| Crystal | Space group | System | Functional | Remark | Quantum efficiency η at λ = 580 nm [%] | Bandwidth-efficiency product [GHz] | Saturation current density J_sat [A/cm²] |
|---|---|---|---|---|---|---|---|
| ordered Hg0.5Cd0.5S | P3m1 | wavelength: 580, thickness: 600, diameter: 10, bias: 0.5, gap: HSE06, bands: semilocal, shift: 0.36 | a photodiode's simulation (drift-diffusion from r2SCAN+rVV10 and HSE06, with an input set by hand) | with an input set by hand | 98 | 33.96 | 2908.3 |